TiCo₇Al₈ (I4/mmm, tetragonal), two solute atoms near each other by r2SCAN meta-GGA → shortest distance between the two Ti atoms 2.749 Å